Computed values

Formula	System	Functional	Remark	log10 of the reverse rate coefficient in s⁻¹ per surface site at 300 °C, for unit coverages of the reacting species
decomposition of surface-bound BF2 to surface-bound BF and F on Mo(321) with 23.4 coadsorbed B atoms per nm²	1.11 nm² cell	harmonic transition-state theory on RPBE//rev-vdW-DF2	the surface itself rearranges; the layer rearranges into a lower form than its reference; the layer has a lower arrangement that the search missed; the barrier may be too high, as the path starts above the reactants' lowest state	7.0
reaction RuF* → Ru* + F* on Ru(0001) precovered with 7.9 SiF per nm²	1.02 nm² cell	harmonic transition-state theory on RPBE//rev-vdW-DF2	the layer has a lower arrangement that the search missed; the barrier may be too high, as the path starts above the reactants' lowest state; counts from the reactant's rearranged layer; the top may be too high, as its layer is in a higher form than the reactant's; the search may have missed a lower arrangement of the layer; a lower path, on which other bonds change too, may exist	-4.3
dissociation step SiO(a) → O(a) + Si(a) on a C54-type TiSi2(111) slab terminated by Si	-	harmonic transition-state theory on rev-vdW-DF2	this method missed its lab check on barriers; the surface itself rearranges	9.5
the reaction CCN* → C2* + N* on Si-terminated tetragonal MoSi2(112)	-	harmonic transition-state theory on rev-vdW-DF2	this method missed its lab check on barriers; the surface itself rearranges; a much lower path may exist	1.3